* tetragonal AcOCl [P4/nmm, tetragonal]: r2SCAN average atomic basin volume of actinium from Bader analysis 22.4 Å3, average atomic basin volume of oxygen from Bader analysis 13.9 Å3, average atomic basin volume of chlorine from Bader analysis 28.5 Å3
* cubic MgGa$_{12}$ [Im$\bar{3}$, cubic]: r2SCAN E$_{form}$ 0.07 eV per atom
* hexagonal CaAgBi [P$\bar{6}$2m, hexagonal]: r2SCAN+rVV10 Im ε$_{inter}$ at ħω = 3 eV 20, Im ε$_{inter}$ at ħω = 5 eV 5.2
* rhombohedral Nb$_{2}$Fe$_{3}$Ir [R$\bar{3}$m, rhombohedral]: r2SCAN (remark: metallic, and in good metals electrons carry most of the heat) K/G 2.40, longitudinal sound velocity v$_{L}$ 5.38 km s⁻¹, shear sound velocity 2.79 km s⁻¹, Debye velocity 3.12 km s⁻¹, Debye temperature 382 K, κ$_{min}$ 1.0 W m⁻¹ K⁻¹
* YMgZn2Ga2 [P-3m1]: r2SCAN n(Y 4d) per atom summed over filled states 2.5, centroid of the occupied Y 4d PDOS (E$_{F}$ = 0) -2.30 eV, n(Zn 3d) per atom summed over filled states 9.9, centroid of the occupied Zn 3d PDOS (E$_{F}$ = 0) -7.65 eV, n(Ga 4s) per atom summed over filled states 1.4, centroid of the occupied Ga 4s PDOS (E$_{F}$ = 0) -6.77 eV
* orthorhombic CrNbO$_{4}$ [Pbcn, orthorhombic]: r2SCAN+U magnetization 0.54 T
* RbTiP2O7 [P21/c]: r2SCAN+U shear modulus 37.3 GPa, Young's modulus 91.3 GPa, Poisson's ratio 0.22, crystal density 3.28 g/cm³, bulk modulus B 54.0 GPa, universal elastic anisotropy index 0.75
* LaVAs3 [Pbcm]: r2SCAN V$_{zz}$(La) -6.23 ×10²¹ V/m², quadrupole asymmetry parameter for lanthanum 0.38, La quadrupolar coupling constant C$_{Q}$ (absolute value) 31.0 MHz, highest zero-field quadrupole resonance frequency of the La nuclei 6.55 MHz, V$_{zz}$(V) -1.87 ×10²¹ V/m², quadrupole asymmetry parameter for vanadium 0.01